## C6H8Cu2I2N2 [P-1, triclinic]
r2SCAN+rVV10 results
calculated bandgap energy: 1.82 eV